Computed values

ordered AlSI$_{0.25}$Cl$_{0.25}$Br$_{0.5}$ (space group P1, triclinic)
functional: PET-OMat-S+D3(BJ) (machine-learned potential)
bulk modulus: 13 GPa